DFT results

PBE0-D3(BJ)/SMD//B3LYP-D4 gives the aqueous cleavage of the Si-O bond of Si(OSi(OH)3)2F-OSi(OH)3 (a cluster model of SiO2) by H3PO4 (3 added explicit waters, c(etchant) = 1 mol/L, along the associative path) (remark: this method missed its lab check) a Gibbs free energy barrier at 25 °C (largest rise from the reactants or any preceding minimum) of 77.0 kJ/mol and a log10 of the pseudo-first-order Eyring rate constant per bond in s⁻¹ at 25 °C and 1 mol/L etchant of -0.7.

r²SCAN predicts that an O atom (bonded to 2 In and 1 Zn; 4.00 Å from the defect) at an O vacancy holding two H (charge +2; as one H on metal and a hydroxyl; the missing O was bonded to 2 Ga and 1 Zn; nearest metals Ga at 1.8 Å, Zn at 2.0 Å, Ga at 2.7 Å, Zn at 3.1 Å and Zn at 3.6 Å) in amorphous InGaZnO4 of low density (5.24 g/cm³) (remark: such values missed their lab check; a learned potential made the glass) has a C_Q (e²qQ/h) of ¹⁷O of -2.93 MHz and an EFG asymmetry parameter η of 0.86.

optB88-vdW//r2SCAN+rVV10 predicts that the reaction CoCp2 → Co(C5H5)* + C5H5* (CoCp2 = bis(cyclopentadienyl)cobalt) at a full inhibitor layer of acetylacetone (enol) (bound by Hacac → C5H7O2* + ½ H2; 2.7 per nm²), less one molecule per cell, on bare Cu(111) (1.48 nm² cell) (remark: not checked against measurements; an unconfirmed saddle; the inhibitors move aside, over an unknown barrier) has a TS energy relative to separated reactants of 0.63 eV, an energy barrier with respect to the adsorbed state of 1.87 eV and a ΔE‡ shift of the TS level by the inhibitor (inhibited − uninhibited, best site on each) of 0.01 eV.

r2SCAN+rVV10 gives t-HfO₂:Mg (P42/nmc) with 3.12% Mg on the cation sublattice and 1.56% charge-compensating V_O on the O sublattice (on a (001) polar-phase template at -3% epitaxial strain, in its own energetically favored orientation, one Hf₃₁MgO₆₃ quasirandom configuration) (remark: not checked against measurements; the tetragonal cell is distorted, and is tetragonal only on average) a shortest axis of the pseudocubic unit cell of 4.865 Å, an intermediate pseudocubic lattice constant of 5.066 Å and a largest of the three pseudocubic cell lengths of 5.231 Å.

GGA-PBEsol predicts that the band of the antisymmetric Si-C stretch of CH3 bonded to Si (mixed with the rock of CH3 bonded to Si; motion of the slab's own bonds; the lower in wavenumber of 2 such; one mode per cell) at the reacting site after the step N-H* + SiMe3(NMe2) → N-SiMe3* + HNMe2 on low-cristobalite SiO₂(101) (NH₂ coverage: 4.9 nm⁻²) (1.6 nm² surface cell) (remark: such values missed their lab check in r2SCAN+rVV10; one of several forms of this termination; the product may have lower forms; less sure, as it couples to atoms that were held) has a harmonic normal-mode frequency of 667 cm⁻¹.

RPBE gives a 4-atom Au cluster on bare ZrN(100) (lowest form found, unreacted with the surface) (remark: the same calculation in r2SCAN+rVV10 missed its lab check) an island binding energy per atom with respect to well-separated adatoms (> 0 if bound) of -0.09 eV, an E_(N−1) + E1 − EN (adsorbed clusters and isolated adatom) of -0.06 eV, an E_form per atom (vs. bulk metal) of -0.10 eV, an Eb/n relative to isolated gas-phase atoms (positive = bound) of 2.56 eV and a ΔE of fission into supported clusters of size 2 and 2 of -0.05 eV.

RPBE-D3//r2SCAN+rVV10 predicts that OH adsorbed on β-Si3N4(0001) with 6.0 OH and 6.0 NH per nm² (coverage 0.67 per nm², reacted: OH2 (with H from the surface, unbound)) (remark: not checked against measurements; the surface is metastable, as it has a lower form; other products may be lower) has an E_ads for reactive adsorption from the gas phase (negative if exothermic) of -1.33 eV.

B3LYP-D4/C-PCM with 12 explicit outer waters predicts that [MgF(H₂O)₅]⁺ in aqueous solution (octahedrally coordinated, singlet spin state) has an average Mg–F bond length of 1.986 Å, a mean Mg–O(aqua) distance of 2.115 Å, a nHB donated to outer-shell waters of 10 and a number of H-bonds accepted by the solute from the outer waters of 6.

GGA-PBEsol gives a supported W_4 cluster on θ-TaN(0001) terminated by a complete NH layer at the next N positions (minimum-energy piled-up or vertical arrangement) (remark: an idealized termination) a d_min(W-W) in the cluster of 2.44 Å, a closest contact with a surface N atom of 2.04 Å, a cluster charge by Bader (QTAIM) partitioning of 2.40 e, a sum of the Hirshfeld spin moments of the cluster atoms of 0.0 Bohr magnetons and an adhesion energy relative to the free cluster frozen in its supported geometry (positive = bound) of 8.87 eV.

transition-state theory on r2SCAN+rVV10 gives the reaction HfCl4 → HfCl3* + Cl* at a full inhibitor layer of hexanethiol (bound by HexSH → C6H13S* + ½ H2; 6.1 per nm²) on clean W(110) (1.48 nm² surface unit cell, gas-phase pressure of 10 Pa) (remark: not checked against measurements; a higher saddle may lie on the way; from a constrained structure, not a true saddle; the inhibitors move aside, over an unknown barrier; the product can fall back, so it assumes a further step that takes 1 s; the top may be a constrained point on the way into the layer; with estimated vibrations) a log10 of the net turnover frequency in s⁻¹ at 150 °C, neglecting competing reactions of -27.1, a log10 of the net turnover frequency in s⁻¹ at 250 °C, neglecting competing reactions of -24.6 and a log10 of the net turnover frequency in s⁻¹ at 350 °C, neglecting competing reactions of -22.9.

GGA-PBEsol predicts that rock salt ScSe (structure optimized with r2SCAN) (remark: the lattice has imaginary phonons at 295 K in one or more functionals) has a ballistic conductance per unit area across the (001) plane of 0.707 ×10¹⁵ S/m², a ballistic conductance per unit area across the (110) plane of 0.795 ×10¹⁵ S/m² and a ballistic conductance per unit area across the (111) plane of 0.836 ×10¹⁵ S/m².

HSE06 on r2SCAN+rVV10 geometries predicts that layered hexagonal phase of AlN with a gadolinium cation fraction of 8.33%, constrained to stay flat (in-plane lattice fixed to that of wurtzite (0001) at -2% biaxial strain, one Al₄₄Gd₄N₄₈ special quasirandom structure) (remark: this method missed its lab check; 4f levels left out) has a calculated energy band gap (counting any defect levels) of 3.8 eV.

r2SCAN with HSE06 band edges gives a Mgᵢ center in anosovite-type Ta₃N₅ (remark: a further charge may be stable; a lower state may be missing) a most positive stable charge of 2 e and a lower limit of the stable charge states of 0.00 e.

r2SCAN+rVV10 + transition-state theory with a kT/h prefactor predicts that a Ga dangling bond (backed by three N) near the interface of Al2O3 on Al0.25Ga0.75N(0001) (0.9 Å into the Al0.25Ga0.75N from interface 1, the Ga face, (0001), of Al0.25Ga0.75N against Al2O3, total charge 0, reaction: Ga• + H2 → Ga-H + H) (remark: one path at one site in one model; not checked against measurements) has a log10 of the zero-point-energy-corrected forward reaction frequency in Hz (s⁻¹) at 125 °C of 7.0 and a log10 of the zero-point-energy-corrected forward reaction frequency in Hz (s⁻¹) at 400 °C of 9.7.

GGA-PBEsol gives N on O's site next to a vacancy of O in cubic Y2O3 [Ia-3] (in the lowest form on its migration path) (remark: a rival form or path lies close; not checked against measurements) a lowest eigenvalue of the elastic dipole tensor in charge state +1, with the Fermi level at the VBM (positive for lattice expansion) of -0.5 eV, an intermediate principal value of the elastic dipole tensor (positive = expansive) for charge state +1, Fermi level at the VBM of 5.3 eV and a highest principal component of the elastic dipole tensor, P_max (charge state +1, Fermi level at the valence band maximum, positive for expansion of the host) of 6.6 eV.

GGA-PBEsol gives chromium diffusing interstitially in monoclinic HfO₂ (path: the lowest for long-range travel along one line, charge +3) (remark: a rival form or path lies close; the supercell may bias an open shell's anisotropy; not checked against measurements) a lowest principal value of the migration dipole tensor, P_saddle − ⟨P_ground⟩ with the ground state averaged over its orientations (positive when it dilates the lattice) of 1.6 eV, a second-largest eigenvalue of the migration dipole tensor P_sad − ⟨Pgs⟩, ground state averaged over its orientations, positive sign for dilation of 14.0 eV and a highest principal value of the activation elastic dipole tensor (saddle point minus orientation-averaged ground state, positive for expansion) of 22.6 eV.